Computed values

formula, symmetry, case, method, magnetic-ion contribution to the states at the poorer edge of the DMFT gap (0 if there is no gap or a wide band sets it) [%]
TaMn4Co10Ge5, I4/m, "double counting: fixed, kelvin: 600", PBEsol+DMFT at 600 K with a fixed double counting, 0.0
tetragonal Mn-Fe compound MnFe, P4/mmm, "double counting: fixed, kelvin: 600", PBEsol+DMFT at 600 K with a fixed double counting, 0.0
hexagonal Zr-Mn-Sn compound ZrMn6Sn6, P6/mmm, "double counting: fixed, kelvin: 600", PBEsol+DMFT at 600 K with a fixed double counting, 0.0
monoclinic Cu3Ni2SbO6, C2/m, "double counting: following, kelvin: 600", PBEsol+DMFT at 600 K, 0.0
trigonal titanium chromium arsenide TiCrAs2, P-3m1, "double counting: fixed, kelvin: 600", PBEsol+DMFT at 600 K with a fixed double counting, 0.0
orthorhombic strontium iron oxide Sr4FeO5, Pmmm, "double counting: following, kelvin: 1200", PBEsol+DMFT at 1200 K, 70
CoNi2H2, P-3m1, "double counting: fixed, kelvin: 600", PBEsol+DMFT at 600 K with a fixed double counting, 0.0
trigonal calcium manganese telluride Ca2MnTe3, P-3m1, "double counting: following, kelvin: 600", PBEsol+DMFT at 600 K, 2
BeMnCl4, I-4, "double counting: following, kelvin: 1200", PBEsol+DMFT at 1200 K, 38
Ni2MnIn, Fm-3m, "double counting: fixed, kelvin: 600", PBEsol+DMFT at 600 K with a fixed double counting, 0.0
orthorhombic calcium yttrium manganese germanide CaYMnGe2, Cmcm, "double counting: fixed, kelvin: 600", PBEsol+DMFT at 600 K with a fixed double counting, 0.0
manganochromite (MnCr2O4), -, "u: 8.0, double counting: following, kelvin: 600", PBEsol+DMFT at 600 K with U = 8 eV, 78